Computed values

- SiCl(CH3)2(ads) → Si(CH3)2(ads) + Cl(ads) on the Ru(0001) surface: RPBE//rev-vdW-DF2 (remark: not checked against measurements) energy of reaction with all species adsorbed separately -0.47 eV
- amorphous In-Ga-O with In:Ga = 3:1, O atom (bonded to 2 In and 1 Ga; 3.08 Å from the defect) at an O vacancy holding two H (charge +2; as one H on metal and a hydroxyl; the missing O was bonded to 1 In and 2 Ga; nearest metals In at 1.8 Å, Ga at 1.8 Å, Ga at 2.7 Å, Ga at 2.9 Å and Ga at 3.5 Å): LAK on r2SCAN geometries (remark: such values missed their lab check; a learned potential made the glass) nuclear quadrupole coupling constant C_Q of ¹⁷O -2.84 MHz
- Mo3Si (space group Pm-3n), F migration by the interstitial mechanism: r2SCAN + harmonic transition-state theory (remark: not checked against measurements; most of the impurity would be trapped at vacancies, so a measured diffusivity would be lower) base-10 logarithm of the diffusivity D (m²/s) at 100 °C -12.0, base-10 logarithm of the diffusivity D (m²/s) at 400 °C -9.7, base-10 logarithm of the diffusivity D (m²/s) at 800 °C -8.7, diffusion activation energy Q (from the slope of the Arrhenius plot at 400 °C) 0.37 eV, base-10 logarithm of the Arrhenius prefactor for diffusion in m²/s at 400 °C -7.0
- CuI(110), reaction Cu(CO)* + I* → Cu vacancy + CuI(CO)(g) at a top Cu atom (originally bonded to 3 I), 1.52 nm² cell: r2SCAN+rVV10 (remark: not checked against measurements; includes a rearrangement of the surface; the vacancy's form may be peculiar to r2SCAN+rVV10) energy to desorb the etch product 2.59 eV
- polar orthorhombic (Pca21) Hf0.5Zr0.5O2 with Ga on 12.5% of the cation sites and compensating vacancies on 3.12% of the O sites, (001) film at +2% biaxial strain, one quasi-random Hf14Zr14Ga4O62 cell: r2SCAN+rVV10 (remark: not checked against measurements; the polar phase is strongly distorted) unit-cell edge length a 5.356 Å, b-axis length 5.115 Å, c lattice parameter 5.005 Å
- zirconium (space group P63/mmc, #194), Zr vacancy diffusion, host-atom diffusion: r2SCAN (remark: not checked against measurements) activation energy for migration within the (001) plane 0.67 eV, upper bound on the migration barrier for three-dimensional diffusion 0.75 eV
- clean monoclinic HfO2(001) surface, Cl atom (in Cl3Ti; bonded to Ti, and to 2 Hf of the surface) of reacted TiCl4 (split into Cl3Ti (on Hf and O) and Cl (on Hf)), θ = 0.95 nm⁻²: r2SCAN ΔSCF on r2SCAN+rVV10 geometries (remark: not checked against measurements; the surface is metastable, as it has a lower form; other products may be lower) chemical shift ΔE_b of the chlorine 2p3/2 binding energy relative to chlorine bonded to titanium in TiCl4 vapour -0.53 eV, Cl 2p3/2 initial-state shift vs. Ti-bound Cl in TiCl4(g) 0.58 eV, final-state relaxation contribution to the Cl 2p3/2 chemical shift from chlorine bonded to titanium in the free TiCl4 molecule -1.11 eV
- GaN with 25% cation-site Dy doping in the layered-hexagonal (h-BN-type) phase, layers held planar, zero stress, one Ga36Dy12N48 special quasirandom structure (SQS): r2SCAN+rVV10 CN_eff(Ga) 3.6, mean Ga bond length 1.972 Å, CN_eff(Dy) 4.6, mean Dy bond length 2.258 Å, CN_eff(N) 3.5, mean N bond length 2.016 Å
- gas-phase dissociative ionization e⁻ + ZnMe2(NH3) → ZnMe(NH3)⁺ + CH3 + 2 e⁻: PBE0-D3(BJ)//ωB97X-D3(BJ) (remark: not checked against measurements) thermodynamic energy threshold E_thr at 0 K 8.05 eV
- beta-silicon nitride, S_{N} defect, N 2c site on the threefold axis, +1 charge state: r2SCAN off-centre shift of sulfur relative to the lattice site 0.00 Å
- pair of neutral S and Ni atoms in vacuum, lowest state found, V(r)/(Z_1Z_2e²/4πε_0r): scalar-relativistic r2SCAN (remark: not checked against measurements) screening function χ at an internuclear separation of 0.2 Å 0.264, screening function χ at an internuclear separation of 0.25 Å 0.207, screening function χ at an internuclear separation of 0.3 Å 0.162, screening function χ at an internuclear separation of 0.35 Å 0.127, screening function χ at an internuclear separation of 0.4 Å 0.101, screening function χ at an internuclear separation of 0.45 Å 0.0810
- second reaction intermediate (IM2) in the aqueous-phase Si–O scission of the SiO2 model cluster Si(OH)2F-OSiH3 by HF, 3 further explicit waters, etchant at 1 mol/L, associative path; at this point: adduct: ωB97M-V/SMD//B3LYP-D4 Si–O(leaving group) Wiberg bond index 0.40, IAO net charge q(Si) of the central atom 1.98 e, IAO atomic charge on the departing O atom -0.86 e
- zincblende Si0.5Ge0.5 (space group F-43m, #216), Zn_{i} defect, alloy with ordered site occupancy, spin-only moment 0 μ_B at charge state +2, 1 μ_B at charge state +1: HISS (remark: such values missed their lab check) full width at half maximum of the emission band at 0 K for electron capture at charge +2 0.05 eV, spectral width of the emission at T = 0 K (h⁺ capture, initial q = +1) 0.05 eV
- gas-phase reaction AlCl2(NMe2) → AlCl2 + NMe2: r2SCAN-D4//PBE0-D3(BJ) (remark: not checked against measurements) ΔH_diss(298 K) of the bond 359.4 kJ/mol
- amorphous In-Ga-Zn-O (In:Ga:Zn = 1:3:6), Zn atom (bonded to 5 O; 3.63 Å from the defect) at interstitial H (charge +1; as a hydroxyl; nearest metals Zn at 2.4 Å, Zn at 2.5 Å, Zn at 2.7 Å, Ga at 2.9 Å and In at 2.9 Å): r2SCAN (remark: not checked against measurements; a learned potential made the glass; without the cell's charged background, about 0.2 eV higher per unit of positive charge; with the core hole its sign may differ) initial-state chemical shift of the Zn 1s binding energy from its mean in the defect-free film 0.12 eV, ΔE_B(Zn 1s, initial state) with respect to the same site in the defect-free cell 0.02 eV
- one Cu atom inserted into an a-C:H network containing 36% hydrogen, net charge 0, mean of per-cell minimum-energy sites: PBEsol on r2SCAN geometries (remark: not checked against measurements; the glass is a bond-switching model; the glass settled further in some cells) solution energy relative to bulk Cu 1.65 eV, E_sol (ref. free Cu atom) -2.43 eV
- missing O atom with S added, near the boundary of amorphous SiO2 on amorphous InGaZnO4 (model 2), depth in a-InGaZnO4 = 0.5 Å, relative to interface 2: HSE06 (remark: one site in one model; the defect moves or rebonds away from this site; a lower structure may be missing; not checked against measurements) passivation reaction energy (negative if exothermic) exchanging atoms with orthorhombic S8 (Fermi level at mid-gap of amorphous InGaZnO4) 2.19 eV, ΔE for passivation by H2S with H2 released, negative if exothermic, E_F at mid-gap of a-InGaZnO4 2.61 eV
- platinum dialuminide (space group Fm-3m, #225), one C atom captured by the Al monovacancy, C next to 4 Al and 1 Pt, host Pt displaced off the lattice sites, including the vacancy's formation, C taken from CH4 with release of H2, removed Al referred to the pure element: RPBE on rescaled r2SCAN geometries (remark: not checked against measurements) heat of solution without zero-point correction 5.22 eV, E_sol incl. r2SCAN ZPE 4.66 eV
- amorphous In-Ga-Zn-O (In:Ga:Zn = 1:2:1), In atom (with a share of the trapped electrons; neighbours O at 2.14, 2.20, 2.25, 2.26 and 2.27 Å; nearest metal Ga at 2.81 Å; 2.0 Å from the defect) at an O vacancy holding one H (charge -1; as H on metal; the missing O was bonded to 1 In, 2 Ga and 1 Zn; nearest metals Ga at 1.8 Å, In at 2.0 Å, In at 2.2 Å, Zn at 2.5 Å and In at 3.2 Å): HSE06 on r2SCAN geometries (remark: such values missed their lab check, which had only other elements; a learned potential made the glass; the structure isn't a minimum in HSE06; metals trap two of the electrons, and in HSE06 such forms are almost never as stable as charge +1; the sign means little, as η is near 1) C_Q(¹¹⁵In) -111 MHz, η_Q 1
- am-InGaZnO4, O atom (bonded to 2 Ga and 2 Zn; 2.75 Å from the defect) at interstitial H (charge +1; as a hydroxyl; nearest metals Zn at 2.3 Å, Zn at 2.3 Å, Zn at 2.5 Å, In at 2.6 Å and Ga at 2.9 Å): HSE06 on r2SCAN geometries (remark: such values missed their lab check; a learned potential made the glass) nuclear quadrupole coupling constant C_Q of ¹⁷O 2.77 MHz
- the aqueous cleavage of the Hf-O bond of Hf(OH)3-OY(OH)2(H2O) (a cluster model of doped or mixed HfO2) by OH⁻, 3 further explicit waters, etchant at 1 mol/L, hydrolysis: ωB97M-V/SMD//B3LYP-D4 (remark: this method missed its lab check; the metal has fewer neighbors than in many solids, so may react far more easily than its film; the metal may hold too few waters; ωB97M-V's barriers on metals are below measured ones; forms with a further bridge, which can be much lower, were left out) overall free-energy barrier ΔG‡ (25 °C, largest climb from the reactants or any earlier minimum) 63.5 kJ/mol, log10(k_Eyring/s⁻¹) per bond at 25 °C with 1 mol/L etchant 1.7
- Cu2O(100) with 5.6 bridging OH per nm² (a model of copper's native oxide), tricarbonyl(trimethylenemethane)ruthenium adsorbed on a full inhibitor layer of 3-hexyne (bound by hexyne + H* → C6H11*; 2.8 per nm²), 1.43 nm² cell: rev-vdW-DF2//r2SCAN+rVV10 (remark: not checked against measurements) non-dissociative adsorption energy (negative if bound) -0.42 eV
- tetragonal (P42/nmc) ZrO2 with Gd on 6.25% of the cation sites and compensating vacancies on 1.56% of the O sites, clamped to the polar phase's (111) plane at -1% biaxial strain, in its own lowest orientation, one quasi-random Zr30Gd2O63 cell: r2SCAN+rVV10 Bader charge of Gd (average) 2.22 e, Bader charge of Zr (average) 2.69 e, Bader charge of O (average) -1.35 e
- Mo(110) (clean surface), reaction C4H10O3P* → C4H9* + HO3P* at a full inhibitor layer of butylphosphonic acid (bound by BuPO3H2 → PC4H10O3* + ½ H2; 5.9 per nm²), cell footprint 1.54 nm²: rev-vdW-DF2//r2SCAN+rVV10 (remark: r2SCAN+rVV10 missed its lab check on layers' densities and losses; a lower path may exist; a structure isn't fully relaxed; other bonds change too) activation energy barrier 5.17 eV
- tetragonal (P42/nmc) phase of Hf0.5Zr0.5O2 doped with Ca on 3.12% of cation sites, with 1.56% of the O sites vacant for charge compensation, in-plane lattice fixed to the polar phase's (111) plane at +1% biaxial strain, most stable orientation of this phase, one Zr16Hf15CaO63 special quasirandom structure: r2SCAN+rVV10 CN_eff(O) 3.3, mean O bond length 2.143 Å
- gaseous GeCl2(py), name: dichloro(pyridine)germanium: ωB97X-D3(BJ) centre-to-ligand Ge–Cl distance 2.233 Å, Ge-N internuclear distance 2.142 Å, angle Cl-Ge-Cl 98 °, Cl–Ge–N valence angle 90 °
- gaseous PHCl, name: chlorohydridophosphorus: PBE0-D3(BJ)//ωB97X-D3(BJ) (remark: not checked against measurements) ionization energy without geometry relaxation 9.33 eV, adiabatic ionization energy (AIE) 9.21 eV, EA (vertical) 1.19 eV, adiabatic electron affinity (EA_a) 1.34 eV, vertical detachment energy of the anion 1.46 eV
- SiMe3(NMe2) adsorbed on Si(100)-(2×1), with one Cl on each dimer atom, associative (non-dissociative) adsorption at 0.85 nm⁻²: RPBE-D3//r2SCAN+rVV10 (remark: not checked against measurements) E_slab+ads − E_slab − E_ads,free -0.43 eV
- aqueous oxidation of the Si-Si bond of SiH2-SiH2 in the ring SiH2(SiH2)4 (a cluster model of amorphous silicon) by HO2⁻, 3 additional explicit water molecules, 1 M etchant, stepwise oxidation: LC-ωPBE-D3(BJ)/SMD//B3LYP-D4 (remark: this method missed its lab check; the change with temperature is unreliable) log10(k_Eyring/s⁻¹) per bond at 80 °C with 1 mol/L etchant -0.3
- Si3N4 on the polar faces of GaN, N atom (bonded to 3 Si at 1.63 to 1.80 Å; 3.8 Å from the defect's centre; 4.1 Å into the amorphous Si3N4 from the interface at the Ga face (0001) of GaN) at an N vacancy (charge -1; 5.5 Å into the amorphous Si3N4 from the interface at the Ga face (0001) of GaN) in a stack: HSE06 ΔSCF (remark: atoms' shifts narrowly missed their lab check; one small model of the interface; includes a wider rearrangement of the stack; atoms move off their sites; a bond of the stack has broken; includes this model's interface dipole) ΔBE(N 1s) vs. the interior average of defect-free GaN -1.18 eV
- an extra Na atom in amorphous SiO2 of ordinary density, built by bond switching, charge +1, Fermi level at mid-gap, mean over cells' lowest sites: r2SCAN+rVV10 on r2SCAN geometries (remark: not checked against measurements; the glass is a bond-switching model) solution energy relative to bulk Na -1.95 eV, E_sol (ref. free Na atom) -3.08 eV
- gaseous triaz, name: the neutral radical of the 1,3-diisopropyltriazenido ligand: binary-encounter-Bethe (BEB) theory on Hartree-Fock orbitals with an ωB97M-V threshold (remark: not checked against measurements) electron-impact ionisation rate coefficient for Maxwellian electrons at kT = 2 eV 4.4e-16 m³/s, electron-impact ionisation rate coefficient for Maxwellian electrons at kT = 3 eV 3.3e-15 m³/s, electron-impact ionisation rate coefficient for Maxwellian electrons at kT = 5 eV 2.2e-14 m³/s, electron-impact ionisation rate coefficient for Maxwellian electrons at kT = 10 eV 1.3e-13 m³/s